When a Ga atom (bonded to 5 O; 3.47 Å from the defect) at an O vacancy (charge 0; the missing O was bonded to 2 In and 2 Zn; nearest metals Zn at 1.5 Å, Zn at 1.9 Å, In at 1.9 Å, In at 2.4 Å and Ga at 3.5 Å) in amorphous InGaZnO₄ cooled from the melt at 270 K/ps is calculated with r2SCAN (remark: such values missed their lab check; a learned potential made the glass), the C_Q(⁷¹Ga) is 22.8 MHz and the EFG asymmetry parameter η is 0.86.